Computed values

With DFT (r2SCAN), we obtain for a (110)-oriented tetragonal Rh₅NiAl₄ surface in No. 123 (8.4 Å film) a mean nearest-neighbour (NN) spacing of 2.521 Å, a slab thickness d between the centres of the outermost atoms of 6.428 Å and a minimum distance between any two atoms of 2.462 Å.
Calculations on a (101)-oriented tetragonal Zr₅Al₃ surface in No. 140 (12.0 Å film) with DFT (r2SCAN) yield a mean nearest-neighbour (NN) spacing of 2.833 Å, a slab thickness d between the centres of the outermost atoms of 10.63 Å and a minimum distance between any two atoms of 2.700 Å.
With r²SCAN+D3(BJ), we obtain for a freestanding sheet of triclinic HgTeCl in No. 2 (1 layer) a mean nearest-neighbour (NN) spacing of 2.613 Å, a height difference Δz between the highest and lowest atoms of 3.334 Å, an a of 4.582 Å and a unit-cell parameter b of 7.126 Å.
Calculations on a (100)-oriented monoclinic Zr₂Pt₂Ga surface in No. 15 (13.3 Å film) with DFT (r2SCAN) yield a mean nearest-neighbour (NN) spacing of 2.616 Å, a slab thickness d between the centres of the outermost atoms of 11.48 Å and a minimum distance between any two atoms of 2.511 Å.
Calculations on a (110)-oriented slab of Mg₃RhCu₂ (about 9 Å thick, with In for the outermost Mg) with DFT-PBEsol yield a mean nearest-neighbour (NN) spacing of 2.663 Å, a height difference Δz between the highest and lowest atoms of 7.052 Å and a nearest-neighbour distance from a substitution site to the rest of the slab of 2.674 Å.
Calculations on a (10-10)-oriented trigonal potassium bismuth sulfide surface in No. 164 (3.5 Å film) with DFT (r2SCAN) yield a mean nearest-neighbour (NN) spacing of 2.821 Å, a slab thickness d between the centres of the outermost atoms of 1.519 Å and a minimum distance between any two atoms of 2.744 Å.
Calculations on a (100)-oriented gamma-tellurium dioxide surface (6.4 Å film) with hybrid DFT (HSE06) yield a mean nearest-neighbour (NN) spacing of 1.861 Å, a slab thickness d between the centres of the outermost atoms of 7.096 Å and a minimum distance between any two atoms of 1.784 Å.
Calculations on a (11-20)-oriented rhombohedral Au₂AgCuIn surface in No. 160 (4.5 Å film) with DFT (r2SCAN) yield a mean nearest-neighbour (NN) spacing of 2.674 Å, a slab thickness d between the centres of the outermost atoms of 3.876 Å and a minimum distance between any two atoms of 2.353 Å.